Formula & Symmetry & Functional & Result \\
\hline
MnGeO$_2$Br & No. 11 & r2SCAN+U+rVV10 & spacing between the uppermost valence band and the next one of like spin 0.00 eV \\
La$_2$Cu$_3$Si & No. 69 & DFT (r2SCAN) & nearest-neighbour Cu–Si distance 2.39 Å; nearest-neighbour La–Cu distance 3.16 Å \\
EuTiO3 & I4/mcm & DFT (r2SCAN) & bare plasma frequency ω$_{pl}$ 0.58 eV; √⟨v_F²⟩ 0.96 ×10⁵ m/s; product of electrical resistivity ρ and carrier mean free path λ 194 ×10⁻¹⁶ Ω m² \\
ScZr$_2$Ir$_2$ & No. 63 & DFT (r2SCAN) & total spin magnetic moment with spin-orbit coupling 0.28 μB per formula unit \\
Rb2TcI4Br2 & C2/m & r2SCAN+rVV10 & atomic volume 37 A^3/atom \\
CsCuTcBr$_6$ & No. 149 & r2SCAN+rVV10 shifted to the HSE06 gap & calculated absorption onset relative to the band gap 0.00 eV; direct absorption onset at α = 10 μm⁻¹ 1.44 eV; optical absorption coefficient for vertical transitions at a wavelength of 589 nm 0.00 per μm; ideal solar cell efficiency for a 0.5 μm thick absorber with direct absorption only 21.9 % \\
C$_{27}$H$_{26}$O$_5$S & No. 1 & r2SCAN + spin-orbit coupling & magnitude of the valence-band spin splitting 0.00 meV; SOC-induced conduction-band spin splitting 0.00 meV \\
Ba$_7$Bi(BO$_3$)$_6$ & No. 148 & DFT (r2SCAN) & K$_0$ 63 GPa \\
Rb2NaGaSb2 & Ibam & r2SCAN+rVV10 & calculated direct gap E$_g$,dir with spin-orbit coupling included 0.91 eV \\
RaSeO$_3$ & No. 11 & hybrid DFT (HSE06) & calculated energy band gap 5.4 eV \\
Tb3SiBr3 & I4132 & r2SCAN+rVV10 & bare plasma frequency ω$_{pl}$ 1.96 eV; √⟨v_F²⟩ 3.65 ×10⁵ m/s; product of electrical resistivity ρ and carrier mean free path λ 49.0 ×10⁻¹⁶ Ω m² \\
C12H8MnN2Se3Sn & P-1 & r2SCAN+rVV10 & C$_{45}$ -2.3 GPa; C$_{46}$ -0.1 GPa; C$_{56}$ -1.4 GPa \\
Cs$_2$PdSeS & No. 44 & r2SCAN+rVV10 & average Bader charge of Cs 0.76 e; average Bader charge of Pd 0.14 e; average Bader charge of Se -0.77 e; average Bader charge of S -0.89 e \\
AgRhF$_4$ & No. 65 & DFT (r2SCAN) & effective mass of electrons 5.70 m0 \\
NiPtTe$_4$ & No. 10 & r2SCAN+rVV10 & atomic volume 24 A^3/atom \\
PbCe2Cl2 & P-3m1 & hybrid DFT (HSE06) & calculated E$_g$^dir 0.72 eV \\